Task: estimate the PBE+D3(BJ) result for Sn5S8Se2 [P-3m1] (P-3m1 order with 10% unlike pairs).
Answer: D_calc 4.850 g/cc, average nearest-neighbor distance 2.603 Å, cell length a 3.698 Å and c-axis lattice parameter 29.14 Å

Task: estimate the LDA (VWN) result for RhCuAl4 [I422] (+2% uniaxial strain along [110]).
Answer: DOS near E_F (about ±0.2 eV) 0.412 states/eV per atom

Task: estimate the DFT (LDA) result for orthorhombic intermetallic Mn3Co3Sn2 [Amm2, #38] (under biaxial strain of -3% in the (001) plane, other dimensions fixed).
Answer: DOS near E_F (about ±0.2 eV) 1.320 states/eV per atom, spin polarization ratio near the Fermi energy -17.01 % and max. atomic spin moment m_s 1.884 Bohr magnetons

Task: estimate the DFT (PBEsol) result for In6P5As [P3m1] (remark: doubtful: the gap is so narrow that the bands may be inverted).
Answer: direction-averaged hole mass m_h (harmonic mean) 0.083 m0